DFT results

crystal; space group; method; arithmetic mean of the Voigt and Reuss shear moduli [GPa]; E_VRH [GPa]; elastic tensor component C11 [GPa]; elastic tensor component C12 [GPa]; elastic tensor component C44 [GPa]; VRH Poisson's ratio
CoRuAl2; Fm-3m, #225; MACE-MPA-0 (machine-learned potential); 124.3; 309.5; 350.9; 128.3; 133.8; 0.245